Computed values

Experiment gives SrCl2 (Fm-3m) a refractive index of 1.6. With HSEsol, we obtain for fluorite-type SrCl2 in Fm-3m (remark: of the electrons alone, at long wavelengths) a refractive index of 1.68 and a Δn of 0.000.

Experimentally, CuI (F-43m) has a refractive index of 2.35 (marshite, at 589 nm). Calculations on γ-CuI (cell and ions relaxed in r2SCAN+rVV10) with HSE06 (remark: on the structure from r²SCAN+rVV10, of the electrons alone, at long wavelengths) yield a refractive index of 2.26 and a Δn of 0.000.